formula & symmetry & functional & remark & energy of mixing from Pb4MgS3Se2 and Pb4MgTe3Se2 in the I4mm structure [meV/atom] \\
\hline
orthorhombic Pb8Mg2TeS5Se4 & Amm2 & r²SCANh & doubtful: it includes the strain energy of another functional's geometry & 26.74 \\